When a two-dimensional crystal of bismuth telluride (Bi₂Te₃) (R-3m, #166) (1 ML) is calculated with r²SCAN (remark: doubtful: it includes the strain energy of another functional's geometry), the ΔEf is -0.2 eV atom⁻¹.